1. GeSe2 (space group P41212): MACE-MPA-0 (machine-learned potential) cell volume per atom 28.4 Å3/atom
2. ordered Ga0.4Al0.6Sb0.4P0.6 (space group Cm): hybrid DFT (HSE06) cell volume per atom 23.5 Å3/atom
3. Ca3In4O9 (space group R32): N12 cell volume per atom 13.6 Å3/atom
4. ordered Rb0.5K0.5SbS2 (space group C2): DFT (PBEsol) cell volume per atom 30.4 Å3/atom